Simulation summary

Calculations on rutile-type RuO2(100) on a B1 CdO(100) substrate with r2SCAN+rVV10 (remark: this method failed a lab check: work of separation) yield a W_sep of 0.760 J/m².